{"compound": "Ti2Ni2AlSb", "space_group": "R3m", "system": "+1.6% biaxial strain in the (0001) plane, other dimensions held", "method": "DFT (PBEsol)", "average electron effective mass [m₀]": 0.86}
{"compound": "MgGeN2 (magnesium germanium nitride)", "space_group": "P3m1", "system": "+1.6% uniaxial strain along [0001]", "method": "DFT (PBE)", "atomic volume [Å³ per atom]": 12.5}
{"compound": "AgAsS2", "space_group": "R-3", "method": "DFT (PBE)", "remark": "doubtful: it includes the strain energy of another functional's geometry", "formation energy from the elements [eV atom⁻¹]": -0.11}
{"compound": "InGa5Sc2N8", "space_group": "P-42m", "method": "GFN1-xTB (tight binding)", "GH [GPa]": 40.26, "Hill Young's modulus EH [GPa]": 106.2, "C11 [GPa]": 144.7, "C12 [GPa]": 81.32, "C13 [GPa]": 72.85, "C33 [GPa]": 135.1}
{"compound": "VSnS4", "space_group": "Cmmm", "system": "at 0.5 GPa", "method": "DFT (PBEsol)", "average DOS within approximately ±0.2 eV of the Fermi level [states/eV per atom]": 0.399, "spin polarisation near the Fermi level [%]": 65.14, "largest single-site spin moment (m_max) [Bohr magnetons]": 1.075}
{"compound": "NaCrP2O7 (sodium chromium pyrophosphate)", "space_group": "P2_1", "method": "PBE+U", "formation energy from the elements [eV atom⁻¹]": -2.66}
{"compound": "Zr5TiN6", "space_group": "C2/m", "system": "+4.5% uniaxial strain along [001]", "method": "PET-OMat-S (machine-learned potential)", "strain energy [meV atom⁻¹]": 21.46, "axial stress under uniaxial loading (tensile positive) [GPa]": 13.05}
{"compound": "WC-type tantalum nitride", "system": "+3.6% uniaxial strain along [0001], other dimensions held", "method": "DFT (PBEsol)", "average DOS within approximately ±0.2 eV of the Fermi level [states/eV per atom]": 0.032, "strain energy [meV atom⁻¹]": 34.42, "axial stress under uniaxial loading (tensile positive) [GPa]": 27.84}
{"compound": "VNb2TaO8", "space_group": "P2/m", "system": "-1.5% biaxial strain in the (100) plane, other dimensions held", "method": "DFT (PBE)", "average nearest-neighbour interatomic distance [angstrom]": 1.961}
{"compound": "BaMgTe4", "space_group": "P2_1/c", "method": "DFT (PBE)", "formation energy from the elements [eV atom⁻¹]": -0.81}
{"compound": "ReSbBr", "space_group": "P-6m2", "method": "DFT (LDA)", "computed band gap [eV]": 0.00}
{"compound": "Nb2S3Te", "space_group": "P3m1", "method": "DFT (PBE)", "remark": "doubtful: it includes the strain energy of another functional's geometry", "formation energy from the elements [eV atom⁻¹]": -0.90}
{"compound": "Y2ZnO4", "space_group": "R3m", "method": "TPSS", "computed lowest direct bandgap [eV]": 2.416}
{"compound": "LiAgCl2", "space_group": "P3m1", "method": "DFT (PBE)", "average electron effective mass [m₀]": 0.42}
{"compound": "CuSbF2Cl2", "space_group": "P4mm", "method": "DFT (LDA)", "remark": "doubtful; without LO-TO splitting", "ω_max(Γ) [cm-1]": 390}
{"compound": "ScLuS3", "space_group": "R-3c", "method": "DFT (PBEsol)", "remark": "doubtful", "average electron effective mass [m₀]": 0.78}